Computed values

Ruthenium on the titanium site in tetragonal SrTiO₃ (spin-1 center in the +2 charge state, symmetry close to C1) was studied in r²SCAN on HSE06 geometries (remark: some of the distortion may be the host's own), where its net spin on all the O atoms equals 0.71 electrons, its net spin on all the Ru atoms equals 1.25 electrons, its net spin on all the Sr atoms equals 0.02 electrons and its net spin on all the Ti atoms equals 0.02 electrons. Within PBEsol on HSE06 geometries, vanadium on the titanium site in rutile (TiO₂) (charge -1, spin 1, approx. D2h) is found to have a net spin on all the O atoms of 0.06 electrons, a net spin on all the Ti atoms of 0.38 electrons and a net spin on all the V atoms of 1.56 electrons. Tellurium on the oxygen site in wurtzite ZnO (+1 charge state, S = 1/2, symmetry close to C1) was studied in r²SCAN on HSE06 geometries, where its net spin on all the O atoms equals 0.39 electrons, its net spin on all the Te atoms equals 0.46 electrons and its net spin on all the Zn atoms equals 0.15 electrons. Y on Zr's site in ZrSiO4 (I41/amd) (charge 0, spin 1/2, about C1 symmetry) was studied in HSE06 (remark: the defect's images may have set the spin's place), where its net spin on all the O atoms equals 1.03 electrons, its net spin on all the Si atoms equals -0.01 electrons, its net spin on all the Y atoms equals 0.00 electrons and its net spin on all the Zr atoms equals -0.02 electrons.